{"compound": "TlGaS2", "system": "sheet, +2% biaxial strain in its plane", "method": "LDA", "remark": "without LO-TO splitting", "ω_max(Γ) [cm^-1]": 309}